DFT results

Au$_{4}$CuAg$_{4}$ (I$\bar{4}$2m, no. 121); PBEsol; volume 17.3 Å³/atom
full-Heusler TiFe2Ge (Fm-3m); SevenNet-0 (machine-learned potential); longitudinal speed of sound in a polycrystal 5.717 km/s; transverse speed of sound in a polycrystal 2.422 km/s; elastic Debye temperature 354.3 K
2H-MoTe2 (P63/mmc); HISS; electron effective mass 0.47 m_e
Ag2SmGe2 (I4/mmm, #139); PBEsol+SOC; density of states within about 0.2 eV of the Fermi level 2.019 states/eV per atom; largest spin moment on one atom 5.374 μB; largest orbital moment on one atom, in size 1.984 μB
rutile VO2 (P42/mnm), +3.6% shear strain between [110] and [001]; MS-PBEl; density of states within about 0.2 eV of the Fermi level 0.421 states/eV per atom; spin polarisation near the Fermi level 100 %; largest spin moment on one atom 1.128 μB
AlAsSSe$_{3}$ (P1, no. 1); HSE06; calculated band gap 1.97 eV
Cd$_{3}$Zn$_{4}$Te$_{7}$ (Cm, no. 8); BEEF-vdW; calculated band gap 0.89 eV
RhCo$_{5}$ (P$\bar{6}$2m, no. 189); MACE-MPA-0 (machine-learned potential); shear modulus (Hill average) 91.16 GPa; Young's modulus (Hill average) 237.7 GPa; elastic constant C11 335.5 GPa; elastic constant C12 149.4 GPa; elastic constant C13 116.5 GPa; elastic constant C33 380.9 GPa
NiAg$_{6}$Al (P4/mmm, no. 123); MACE-MPA-0 (machine-learned potential); lowest optical phonon at the zone centre (negative if imaginary) 75.94 cm⁻¹
HfZr$_{3}$O$_{8}$ (P422, no. 89); vdW-DF; calculated smallest direct gap 4.025 eV
ZnS (P6$_{3}$/mmc, no. 194); r2SCAN; onset of strong absorption (10 per μm) 3.526 eV; reflectance at 589 nm 16.56 %; refractive index at 589 nm 2.373; extinction coefficient at 589 nm 0.000; refractive index at 193 nm 2.214; extinction coefficient at 193 nm 1.539 [experiment: ZnS (phase not stated): refractive index = 2.356 (298 K)]
InSbSeTe$_{2}$ (R3m, no. 160), pressure: 8 GPa; r2SCAN+D3(BJ); change in volume -14.09 %
Hg$_{2}$MgTe$_{3}$ (I4/mmm, no. 139); HSEsol; density of states within about 0.2 eV of the Fermi level 0.283 states/eV per atom
rhombohedral perovskite LaGaO$_{3}$; SCAN0; calculated smallest direct gap 6.807 eV [experiment: LaGaO3 (orthorhombic perovskite, Pnma): band gap = 4.4 eV]
Fe$_{2}$CoPt$_{2}$Ni (P4mm, no. 99); HSE06 (remark: doubtful: the cell isn't fully relaxed); formation energy -0.40 eV/atom
Au5Al (P4/mmm), -0.8% biaxial strain in the (001) plane; HSE06 (remark: doubtful: it relaxed to a cell whose proportions differ from the given one's by over 8%); density of states within about 0.2 eV of the Fermi level 0.223 states/eV per atom; energy relative to the unstrained cell 0.299 meV/atom; mean in-plane stress, positive in tension -0.314 GPa
C$_{7}$H$_{5}$P (Pc, no. 7), pressure: 1 GPa; HSE06+D3; calculated band gap 3.49 eV
Cs$_{2}$SnPbSe$_{6}$ (P1, no. 1); HSE06 (remark: doubtful: it relaxed to a cell whose proportions differ from the given one's by over 8%); volume 38.0 Å³/atom
SnZnSeTe (P6$_{3}$mc, no. 186); HSE06; calculated smallest direct gap 1.310 eV; hole mass (harmonic mean over directions) 0.259 m_e
PtCo3Al4 (P4/mmm); BLYP (remark: doubtful: it includes the strain energy of another functional's geometry); formation energy -0.63 eV/atom
Fe3Mn2 (I4/mmm); PET-OMat-S (machine-learned potential) (remark: without LO-TO splitting); highest zone-center phonon 290 cm-1
B2 CoFe (Pm$\bar{3}$m, no. 221); mBEEF; magnetic moment 2.40 μB/atom [experiment: saturation moment per atom = 2.4 μB (nearly complete atomic order)]
YZnAl (P6$_{3}$/mmc, no. 194); PBEsol (remark: doubtful: the average over energy may be far from the value at the Fermi level itself, and can even change the other way); density of states within about 0.2 eV of the Fermi level 0.612 states/eV per atom
MnIr2Sn (Fm-3m); MACE-MPA-0 (machine-learned potential) (remark: without LO-TO splitting); highest zone-center phonon 199 cm-1
Sc$_{2}$Hf$_{5}$ZrN$_{8}$ (I4/mmm, no. 139), biaxially strained by -3% in the (110) plane; r2SCAN-L; density of states within about 0.4 eV of the Fermi level 0.274 states/eV per atom
B$_{5}$AlN$_{4}$P$_{2}$ (R3, no. 146), biaxially strained by +1% in the (0001) plane; TASK; hole mass (harmonic mean over directions) 0.667 m_e
VFeCoAu (Pmmm); PBEsol (remark: doubtful); density 12.06 g/cm³; mean distance to the nearest neighbour 2.560 Å; lattice constant a 3.528 Å; lattice constant b 3.711 Å; lattice constant c 3.815 Å; mean distance from the Au site to its 12 nearest neighbours 2.607 Å
K3AlF6 (Fm-3m), started as Fm-3m; PBEsol+D3(BJ); formation energy -3.34 eV/atom [experiment: K3AlF6 (tetragonal, I41/a): formation enthalpy = -3326.3 kJ/mol (298 K)]
FeCo2Ni9 (P4/mmm); HSEsol; calculated band gap 0.00 eV
PtNi$_{3}$Ge$_{4}$ (Pm, no. 6); r2SCAN; formation energy -0.33 eV/atom
PbSbF$_{5}$ (Cc, no. 9); vdW-DF-C09; hole mass (harmonic mean over directions) 4.081 m_e
MgHgTe2 (Pmn21); rev-vdW-DF2 (remark: doubtful: it includes the strain energy of another functional's geometry); formation energy -0.47 eV/atom